Simulation summary

initially clean SrO-ended tetragonal SrTiO3(001) slab in which 5.0 O nm⁻² have each been replaced by 2 Br, in-plane supercell area: 1.21 nm2 / rev-vdW-DF2//r²SCAN+rVV10 (remark: a rebuilt layer, which a real surface needn't reach) / shift of the vacuum level from the unmodified surface (against the potential deep in the slab): 2.14 eV
orthorhombic molybdenum mononitride (MoN) in Pnma, Sn impurity, chemical potentials bounded by the elemental phases or spontaneous vacancy formation, competing compounds not considered / DFT-r2SCAN (remark: not checked against measurements; the perfect host can distort, which makes this less sure; this route is in doubt) / equilibrium activation energy of diffusion as an interstitial, from its most stable site (Mo-rich): 10.17 eV / equilibrium activation energy of diffusion as an interstitial, from its most stable site (N-rich): 11.20 eV